DFT results

Q: What does GGA-PBEsol give for ordered PbHf<sub>0.5</sub>Zr<sub>0.5</sub>O<sub>3</sub> (#38) (2/2 superlattice)?
A: The computed band gap is 2.56 eV.

Q: What does HSE give for ordered TiTa<sub>0.5</sub>Nb<sub>0.5</sub> (#11) (2/2 superlattice)?
A: The computed band gap is 0.00 eV.

Task: estimate the M08-HX result for Rb<sub>4</sub>CuAgP<sub>2</sub> (#38) (2/2 superlattice).
Answer: computed band gap 3.29 eV

Task: estimate the HSE result for Co<sub>4</sub>LiGaGe<sub>2</sub> (#123) (1/1 superlattice).
Answer: computed band gap 0.00 eV